Calculated properties

Task: estimate the r2SCAN result for SrRh6SiBi3 [P-6m2].
Answer: EFG tensor eigenvalue Vzz for Sr -0.62 ×10²¹ V/m², strontium electric field gradient (EFG) asymmetry parameter 0.00, absolute value of eQV_zz/h at the strontium nucleus 4.56 MHz, highest nuclear quadrupole resonance frequency of strontium 0.760 MHz, EFG tensor eigenvalue Vzz for Si 0.25 ×10²¹ V/m² and silicon electric field gradient (EFG) asymmetry parameter 0.00

Q: What does r2SCAN give for the 121Sb Mössbauer spectrum of Mn4Sb3Te [P-6m2]?
A: The ⟨δ⟩ relative to InSb is -0.14 mm/s.